Simulation summary

When a 2D form of MnCoSSe is calculated with DFT (PBEsol), the density of states within about 0.2 eV of the Fermi level is 0.690 states/eV per atom. When L12 TiPt3 [Pm-3m, #221] (+1.2% biaxial strain in the (001) plane) is calculated with DFT (PBEsol), the density of states within about 0.2 eV of the Fermi level is 0.433 states/eV per atom, the mean Fermi velocity is 2.599 10⁵ m/s, the energy relative to the unstrained cell is 4.499 meV/atom and the mean in-plane stress, positive in tension is 4.193 GPa. We ran SCAN on orthorhombic ordered Hf0.5Zr0.5TaSi2 [Pmm2, #25] (+2% biaxial strain in the (001) plane) and found that its density of states within about 0.2 eV of the Fermi level is 0.386 states/eV per atom. We ran DFT (PBE) on CsCl-type VRu and found that its density of states within about 0.2 eV of the Fermi level is 1.635 states/eV per atom and its mean Fermi velocity is 2.941 10⁵ m/s.